crystal; space group; case; method; atomic volume [A^3/atom]
AlB5N6; No. 156; at a pressure of 9 GPa; GGA-PBEsol; 6.4
Fe5Al6; No. 71; (010) in-plane biaxial strain of +1%; GGA-PBEsol; 12.8